| Formula | Case | Method | Lattice constant a [Å] | Lattice constant b [Å] | Mean distance to the nearest neighbour [Å] | Height between the outermost atoms [Å] | Mean distance from Hf to its 6 nearest neighbours [Å] |
|---|---|---|---|---|---|---|---|
| HfTiSe4 | sheet | HSE06 hybrid DFT | 3.655 | 6.331 | 2.581 | 3.103 | 2.646 |